First-principles data

trigonal RbCaYBr6 (space group P-31c) | r2SCAN+rVV10 | calculated energy band gap 5.0 eV
monoclinic CuNpI6 (space group C2/m) | HSE06 hybrid DFT | calculated energy band gap 1.0 eV
double perovskite Sr2LuBiO6 | r2SCAN meta-GGA | calculated energy band gap 2.5 eV
Ca6AgAu3 (space group P21/m) | r2SCAN meta-GGA | calculated energy band gap 0.0 eV
orthorhombic Pb2PtO6 (space group Pnnm) | HSE06 hybrid DFT | calculated energy band gap 1.0 eV
CaLaCr2O6 (space group Pmn21) | HSE06 hybrid DFT | calculated energy band gap 1.6 eV
orthorhombic FeAsO4 (ferric arsenate) (space group Imma) | HSE06 hybrid DFT | calculated energy band gap 3.6 eV
monoclinic Fe2AsS3 (space group Pm) | r2SCAN meta-GGA | calculated energy band gap 0.0 eV
monoclinic MgPuBr4 (space group P2/m) | HSE06 hybrid DFT | calculated energy band gap 0.8 eV
rhombohedral Ba2RuOsO6 (space group R-3m) | r2SCAN meta-GGA | calculated energy band gap 0.0 eV
trigonal LaCeGeI2 (space group P3m1) | HSE06 hybrid DFT | calculated energy band gap 0.7 eV
monoclinic Pb4AsPCl2 (space group P2/m) | HSE06 hybrid DFT | calculated energy band gap 0.0 eV